1. HgGaSn₂O₆ (space group No. 146): DFT (LDA) electronic density of states near the Fermi level (within about 0.2 eV) 0.115 states/eV per atom
2. RuNiAl2 (space group P4/mmm), +1% biaxial strain in the (110) plane: RPBE electronic density of states near the Fermi level (within about 0.2 eV) 0.367 states/eV per atom, ⟨vF⟩ 5.079 10⁵ m/s, strain energy 2.804 meV/atom, mean biaxial stress (tension positive) 3.405 GPa